Computed values

Crystal & Symmetry & Theory & Mean bond length at the Ru site for 6-fold coordination [Å] \\
\hline
MgRuO$_{4}$ & P2/c, #13 & DFT (r2SCAN) & 1.905 \\